Formula & Symmetry & System & Theory & Remark & Result \\
\hline
MnSe$_4$Ti$_2$ & C2/m & 120° spiral magnetic order & WC & - & DOS near E$_F$ (about ±0.4 eV) 0.616 states/eV per atom; maximum local spin moment 3.766 μ_B; energy difference ΔE with respect to the FM-initialised solution 39.51 meV per Mn atom \\
IrTe$_3$Y$_4$ & Cmmm & Imma ordering & optB88-vdW & doubtful: a label or description may not fit the structure that was computed & DOS near E$_F$ (about ±0.4 eV) 0.645 states/eV per atom \\
Se$_3$Sn$_5$Te$_3$Zn & P3m1 & - & PBEsol & - & DOS near E$_F$ (about ±0.4 eV) 0.164 states/eV per atom \\
RuTi$_6$W$_5$ & Immm & - & HSE06 & - & DOS near E$_F$ (about ±0.4 eV) 1.022 states/eV per atom \\